When the band of the Si-O stretch of OH bonded to Hf and Si (one mode per cell) at the reacting site after the step O-Hf(C5H5)(OH)2* + H2O → O-Hf(OH)3* + CpH (earlier: HfCp(NMe2)3 binds at O-H and loses NMe2 as HNMe2, then H2O replaces the grafted group's NMe2 with OH, releasing HNMe2 (twice)) on α-cristobalite SiO2(101) surface with 4.9 single silanol groups per nm² (1.6 nm² cell) is calculated with rev-vdW-DF2 (remark: such values missed their lab check in r2SCAN+rVV10; the product may have lower forms), the harmonic frequency is 864 cm⁻¹.
When a Si DB (three O back bonds) with the DB atom replaced by Al near the interface of SiO2 on the (0001) and (000-1) faces of 4H-SiC (4.6 Å into the amorphous SiO2 from interface 1, the Si face, (0001), of 4H-SiC against SiO2) is calculated with HISS (remark: one site in one model; a hybrid's energy for a metal is a doubtful reference; not checked against measurements), the passivation reaction energy (negative if exothermic) exchanging atoms with fcc Al and Si (Fermi level at mid-gap of 4H-SiC) is -1.28 eV.
When an O atom (bonded to 2 In and 2 Zn; 4.00 Å from the defect) at interstitial H (charge -1; as a hydroxyl; nearest metals Zn at 2.3 Å, Zn at 2.5 Å, In at 2.6 Å, In at 2.6 Å and In at 2.8 Å) in amorphous In-Zn oxide (In:Zn = 1:2) is calculated with r2SCAN (remark: such values missed their lab check; a learned potential made the glass; it may ionize in a larger cell; metals trap two of the electrons, and in HSE06 such forms are almost never as stable as charge +1; includes a lasting rearrangement of the glass; the sign means little, as η is near 1), the NQCC C_Q for ¹⁷O is -1.97 MHz and the quadrupole asymmetry parameter η is 0.92.
We ran rev-vdW-DF2 on MoOCl4* on Si-precovered Mo(321), 5.4 Si nm⁻² (1.11 nm² cell) (remark: it may split as it lands) and found that its smallest bond length between Mo of the adsorbate and Si of the surface is 2.49 Å, its shortest bond from adsorbate Mo to surface Mo is 2.80 Å, its smallest bond length between Cl of the adsorbate and Mo of the surface is 2.46 Å, its smallest bond length between Cl of the adsorbate and Si of the surface is 2.28 Å, its smallest bond length between O of the adsorbate and Mo of the surface is 2.04 Å and its longest Mo-Cl bond length in the adsorbate is 2.60 Å.
We ran B3LYP-D4/C-PCM on the second intermediate in the aqueous oxidation of the Si-P bond of Si(OH)3-PH2 (a cluster model of phosphorus-doped silicon) by peracetic acid (3 further explicit waters, etchant at 1 mol/L, multistep oxidation; at this point: adduct after the oxidant has split) and found that its Si–P(leaving group) distance is 2.299 Å.
We ran LAK on r²SCAN geometries on a Zn atom (bonded to 4 O; 3.67 Å from the defect) at an O vacancy (charge +2; the missing O was bonded to 2 Ga and 1 Zn; nearest metals Ga at 1.9 Å, Zn at 2.6 Å, Ga at 2.6 Å, Ga at 3.3 Å and Zn at 3.4 Å) in non-crystalline In–Ga–Zn oxide with [In]:[Ga]:[Zn] = 1:3:2 (remark: such values missed their lab check; a learned potential made the glass) and found that its ⁶⁷Zn NMR quadrupolar coupling parameter C_Q is -18.1 MHz.
We ran HSE06 at r²SCAN's lattice on a Si–C defect pair (Si_Hf–C_O) in ordered Hf0.5Zr0.5O2 (space group Pc) (polar orthorhombic phase, Hf and Zr in alternate (001) planes, charge +2, at a 4-fold site of O, C1 symmetry, local vibrational mode: the highest of 3) (remark: its lab check passed, but had no case like this) and found that its harmonic vibrational frequency is 1025 cm⁻¹.
When B segregated to the coincidence interface between Ru(0001) and TiN(001) (one solute atom per 1.01 nm², matched at 16:11 surface cells, rotated by 4.3°, TiN strained by 3.1% and -0.2%) is calculated with PBEsol (remark: the same calculation in r2SCAN missed its lab check; an idealized interface, with no sites tried inside the TiN), the Rice-Wang change in work of separation per solute atom, solute on the TiN fracture surface (negative if embrittling) is 2.26 eV.
When an O atom (bonded to 1 In and 2 Ga; 1.59 Å from the defect) at interstitial H (charge -1; as a hydroxyl; nearest metals Ga at 2.5 Å, Ga at 2.5 Å, Ga at 2.5 Å, Ga at 2.6 Å and In at 2.8 Å) in amorphous oxide of In and Ga in the atomic ratio 1:2 is calculated with HSE06 on r²SCAN geometries (remark: such values missed their lab check; a learned potential made the glass; metals trap two of the electrons, and in HSE06 such forms are almost never as stable as charge +1; includes a lasting rearrangement of the glass), the NQCC C_Q for ¹⁷O is -4.30 MHz.
When the gas-phase abstraction Ni(tmeda)Cl2 + OH → Ni(CH3N(CH2)CH2CH2N(CH3)CH3)Cl2 + H2O (tmeda: tetramethylethylenediamine) is calculated with ωB97X-D3(BJ) (remark: spin-contaminated), the Hirshfeld atomic charge of nickel in product 1 is 0.20 e.
When Re on C's site in 4H-SiC (space group P63mc) (4H polytype, quasi-cubic (k) C site, charge +1, 2 unpaired electrons, Re relaxed off the site) is calculated with PBEsol (remark: from a small supercell, whose images affect the defect strongly), the on-site force constant of Re along the softest direction is 14.7 eV/Å², the on-site IFC of Re (intermediate axis) is 34.2 eV/Å² and the Re self-force constant along the stiffest principal axis is 34.2 eV/Å².
When a free-standing (100) slab of polar orthorhombic (Pca21) HfO2 with 6 cation layers (polar axis c, 1×2 cell, bare, doped with 1 Ce for Hf per 51 Å² cell, dopants in the second cation layer) is calculated with LDA on r²SCAN+rVV10 geometries (remark: the same calculation in r2SCAN+rVV10 missed its lab check), the Ce segregation energy relative to the film centre, negative when favourable is -0.123 eV per Ce.
We ran RPBE + transition-state theory with a kT/h prefactor on the •Ga≡N3 defect near the interface of SiO2 on polar-face GaN (0.7 Å into the GaN from interface 1, the Ga face, (0001), of GaN against SiO2, total charge 0, reaction: among the atoms of Ga-H + H′2, a step that breaks Ga-O, Ga-H and H-H and forms Ga-H and H-H) (remark: one path at one site in one model; a more direct path may be much lower; not checked against measurements) and found that its log10 of the zero-point-energy-corrected forward reaction frequency in Hz (s⁻¹) at 125 °C is 1.6 and its log10 of the zero-point-energy-corrected forward reaction frequency in Hz (s⁻¹) at 400 °C is 6.4.
When Mn on Al's site at the As core of the 90° Shockley partial in AlAs (space group F-43m) (Burgers vector 1/6⟨112⟩, line along ⟨110⟩, glide plane (111), core structure: glide set, with the double-period reconstruction, one defect per 16.1 Å of line) is calculated with r2SCAN, the nearest-neighbour distance of Mn in the bulk, charge state -1 is 2.51 Å, the Löwdin partial charge of Mn in the bulk for the -1 charge state is 1.09 e and the local magnetic moment of Mn in the bulk host, charge state -1 (Hirshfeld partitioning) is 4.40 μB.
We ran CCSD(T)//ωB97X-D3(BJ) on the gas-phase dissociation Sb(SMe)3 → Sb(SMe)2 + SMe (remark: not checked against measurements) and found that its bond strength (BDE, 0 K) is 2.45 eV.
When the gas-phase protolysis WH2Cp2 + CH3SH → WH2(CH3S)Cp + CpH is calculated with transition-state theory with Eckart tunneling on ωB97M-V//ωB97X-D3(BJ) (remark: this method missed its lab check on rates; part of the path wasn't followed, so the barrier may be higher), the log10 k_HPL at 100 °C (k in cm³/molecule/s) is -36.1, the log10 k_HPL at 200 °C (k in cm³/molecule/s) is -31.6, the log10 k_HPL at 300 °C (k in cm³/molecule/s) is -28.6 and the log10 k_HPL at 400 °C (k in cm³/molecule/s) is -26.5.
We ran transition-state theory with Eckart tunneling on r²SCAN-D4//ωB97X-D3(BJ) on the gas-phase reaction Ru(cyclo[CHCHCHCHN])(EtCp) + Si(OH)3(Si(OH)3) → Ru(cyclo[CHCHCHCHN])(Si(OH)3) + Si(OH)3(cyclo[C(CH2CH3)CHCHCHCH]) (second reactant: a molecular model of an oxygen vacancy, which is an Si-Si bond; surface modeled: silica) (remark: not checked against measurements; in ωB97M-V at 300 °C it's limited by the products' separation, so only an upper bound; the new group bends back onto the metal, which a surface may not allow) and found that its log10 k_HPL at 100 °C (k in cm³/molecule/s) is -47.9, its log10 k_HPL at 200 °C (k in cm³/molecule/s) is -39.6, its log10 k_HPL at 300 °C (k in cm³/molecule/s) is -34.1 and its log10 k_HPL at 400 °C (k in cm³/molecule/s) is -30.3.
When a Ge dopant on a S site in galena (lead monosulfide) is calculated with DD-RSH-CAM, the shortest Ge–Pb bond length, q = -1 is 2.90 Å, the Δr(Ge) from the lattice site, q = -1 is 0.00 Å, the shortest Ge–Pb bond length, q = -2 is 2.88 Å and the Δr(Ge) from the lattice site, q = -2 is 0.00 Å.
When a Mg dopant on a Si site in zircon (ZrSiO4) is calculated with r2SCAN, the unpaired-spin count for q = +2 is 0.0, the unpaired-spin count for q = +1 is 1, the unpaired-spin count for q = 0 is 0.0, the unpaired-spin count for q = -1 is 1 and the unpaired-spin count for q = -2 is 0.0.
We ran HSE06 ΔSCF on r²SCAN geometries on a Zr–F defect pair (Zr_Y–F_O) in cubic yttrium sesquioxide (charge 0, on the Y site with 6 O at 2.25 to 2.33 Å, atom: Zr with 5 O at 2.07 to 2.41 Å, part of the defect) (remark: such values missed their lab check, which had only other elements) and found that its Zr 3d core-level shift with respect to Zr_Y in the +1 charge state is -2.26 eV.
When acetylacetone (enol) adsorbed on GaAs(100)-(2×2), ending in As-S pairs (coverage 0.78 per nm², intact) is calculated with RPBE-D3//r²SCAN+rVV10 (remark: not checked against measurements), the ΔE_ads (negative means binding) is -0.69 eV.
We ran r²SCAN+rVV10 on one Xe atom in amorphous GeS2 (at one cell's lowest site, centred 2.87 Å from the nearest atom of the undisturbed glass, closest contact Xe to S 3.55 Å, at rest) (remark: a learned potential made the glass) and found that its Bader charge on Xe is 0.02 e, its maximum host-atom displacement is 0.82 Å and its E_strain (glass) is 0.23 eV.
When an O atom (neighbours Ga at 1.90 Å (which has 4 O), Ga at 1.90 Å (4 O), Ga at 2.01 Å (5 O), Zn at 2.22 Å (5 O); 2.72 Å from the defect) at an O vacancy (charge +2; the missing O was bonded to 2 Ga and 1 Zn; nearest metals Zn at 2.4 Å, Ga at 2.5 Å, Ga at 2.8 Å, Ga at 2.9 Å and Zn at 3.3 Å) in amorphous oxide of Ga and Zn in the atomic ratio 2:1 is calculated with r²SCAN ΔSCF (remark: not checked against measurements; a learned potential made the glass; without the cell's charged background, about 0.2 eV higher per unit of positive charge), the ΔEB(O 1s) with respect to the pristine-film O average is 0.59 eV.
We ran HSE06 on r²SCAN geometries on gallium(III) antimonide (GaSb) (space group F-43m) (in tension along [210], other stresses relaxed) (remark: the same calculation in r2SCAN missed its lab check; a rough estimate, from a coarse k-mesh) and found that its theoretical tensile strength (estimated at the strain of the r2SCAN stress peak) is 10.8 GPa.
When an extra Bi atom in amorphous TiB2 (relaxed from the largest voids, mean over sites) is calculated with RPBE on r²SCAN geometries (remark: the same calculation in r2SCAN missed its lab check; a learned potential made the glass; the glass settled further at some sites; an estimate, as the glass settled further at some sites; single hops understate the barrier to diffusion), the solution energy at the transition state of the lowest-barrier hop (bulk Bi reference) is 7.36 eV.
When the reaction Ta(CH3)2(NH2)Cl2* → Ta(CH3)(NH2)Cl2* + CH3* on N-terminated ε-TaN(10-11) is calculated with rev-vdW-DF2 (remark: this method puts whole depositions too far uphill; a bond is so stretched that an adsorbate may be little more than its pieces), the reaction energy for separately adsorbed reactants and products is -0.77 eV.
When Ga diffusion by exchange with a vacancy in niobium disilicide (NbSi2) (space group P6_222) (on Si's site, paired with a vacancy of Si, rich limits set by the pure elements or spontaneous vacancies, ignoring other compounds) is calculated with optB86b-vdW on r²SCAN geometries (remark: the same calculation in r2SCAN missed its lab check; diffusion in real samples may be far faster), the Nb-rich activation energy for diffusion via equilibrium vacancies is 2.33 eV and the Si-rich activation energy for diffusion via equilibrium vacancies is 3.13 eV.
When an O atom (bonded to 3 Ga at 1.87 to 1.94 Å) in amorphous Ga2O3 (defect-free, quenched sample 6) is calculated with r2SCAN (remark: such values missed their lab check; a learned potential made the glass), the NQCC C_Q for ¹⁷O is 6.31 MHz and the quadrupole asymmetry parameter η is 0.00.
We ran a mean-field microkinetic model on rev-vdW-DF2 (worse than guessing on published processes) on thermally activated ALD of Ir on the (100) face of iridium by dosing (buta-1,3-diene)(cyclopentadienyl)iridium and then O3 (doses: 10 Pa for 2 s then 100 Pa for 10 s, with 5 s purges) (remark: this model missed its lab check; depends on steps whose barriers are unknown; the model has no sink for the precursor's carbon, so any that stays limits growth; the precursor may go on decomposing, so the real window may end far lower; the film may be impure; the window has gaps) and found that its T_low of the atomic layer deposition window, scanned from 50 to 400 °C is 50 °C.
When a bilayer of GaSe-type Ga2SSe (S-Ga-Ga-Se from the bottom) on ZrS2 in AbC AbbA stacking (sites lettered from the bottom, anions in capitals, strained to a common lattice) is calculated with r²SCAN+rVV10 (remark: not checked against measurements), the interlayer distance between facing atomic planes is 3.047 Å, the potential step ΔV (upper minus lower vacuum) is 252.4 mV, the interlayer shear mode frequency in the rigid-layer approximation is 18.4 cm⁻¹, the rigid-layer LBM frequency is 33.3 cm⁻¹ and the Δne transferred from the lower to the upper layer is -0.90 ×10¹² cm⁻².
When a N–N defect pair (N_O–N_O) in magnesium monoxide (MgO) (charge +3, spin 1/2, about C2v symmetry, nucleus: O with 6 Mg at 1.91 to 2.18 Å, 3.03 Å from the atom with the most spin, mean of 2 alike) is calculated with HSE06, the isotropic ¹⁷O hyperfine constant A_iso is -1.47 MHz, the ¹⁷O dipolar hyperfine coupling T (A∥ = a_iso + 2T) is -1.10 MHz, the nuclear quadrupole coupling constant of ¹⁷O is -0.63 MHz, the η is 0.55, the spin density integrated over the atom's Voronoi cell is 0.005 electrons and the spin-up minus spin-down p occupation in the atom's PAW sphere is 0.004 electrons.
We ran optB86b-vdW on r²SCAN geometries on a Ru dopant on a Zr site in zirconium disilicide (ZrSi2) (space group Cmcm) (rich limits set by the pure elements or spontaneous vacancies, ignoring other compounds) (remark: not checked against measurements) and found that its dissolution energy of Ru from bulk Ru (Zr-rich) is 2.68 eV and its dissolution energy of Ru from bulk Ru (Si-rich) is 0.67 eV.